Simulation summary

1. amorphous-phase Nb$_{2}$O$_{5}$, one He atom: PBE0-D3(BJ) on r2SCAN+rVV10 geometries (remark: not checked against measurements; a learned potential made the glass) ΔE$_{sol}$ (free gas → lowest-energy site, negative if exothermic, median over 5 cells) -0.04 eV
2. hydrogenated amorphous silicon carbonitride (a-SiCN:H, 21 at.% H, Si$_{46}$N$_{32}$C$_{26}$H$_{28}$ cell), one Ar atom: PBE0-D3(BJ) on r2SCAN+rVV10 geometries (remark: not checked against measurements; the glass is a bond-switching model) ΔE$_{sol}$ (free gas → lowest-energy site, negative if exothermic, median over 5 cells) -0.16 eV
3. amorphous-phase TiO$_{2}$, one Ne atom: rev-vdW-DF2 on r2SCAN+rVV10 geometries (remark: not checked against measurements; a learned potential made the glass) ΔE$_{sol}$ (free gas → lowest-energy site, negative if exothermic, median over 5 cells) 0.34 eV
4. BPSG with an atomic ratio B:P:Si = 3:2:14 (modeled as Si$_{28}$B$_{6}$P$_{4}$O$_{75}$), one CO molecule: rev-vdW-DF2 on r2SCAN+rVV10 geometries (remark: not checked against measurements; the glass is a bond-switching model) ΔE$_{sol}$ (free gas → lowest-energy site, negative if exothermic, median over 5 cells) -0.23 eV
5. amorphous-phase SiO$_{2}$, one Kr atom: rev-vdW-DF2 on r2SCAN+rVV10 geometries (remark: not checked against measurements; a learned potential made the glass) ΔE$_{sol}$ (free gas → lowest-energy site, negative if exothermic, median over 5 cells) -0.27 eV
6. a-SiOCN (11 at.% H, Si$_{40}$O$_{40}$N$_{18}$C$_{10}$H$_{14}$ supercell), one He atom: PBE0-D3(BJ) on r2SCAN+rVV10 geometries (remark: not checked against measurements; the glass is a bond-switching model) ΔE$_{sol}$ (free gas → lowest-energy site, negative if exothermic, median over 5 cells) -0.05 eV
7. a-SiBCN (8 at.% H, Si$_{28}$B$_{24}$N$_{54}$C$_{8}$H$_{10}$ supercell), one H2 molecule: PBE0-D3(BJ) on r2SCAN+rVV10 geometries (remark: not checked against measurements; the glass is a bond-switching model; for the intact gas, which may also react with the glass) ΔE$_{sol}$ (free gas → lowest-energy site, negative if exothermic, median over 5 cells) -0.20 eV
8. amorphous-phase Si$_{4}$O$_{5}$N$_{2}$, one H2 molecule: PBE0-D3(BJ) on r2SCAN+rVV10 geometries (remark: not checked against measurements; a learned potential made the glass) ΔE$_{sol}$ (free gas → lowest-energy site, negative if exothermic, median over 5 cells) -0.14 eV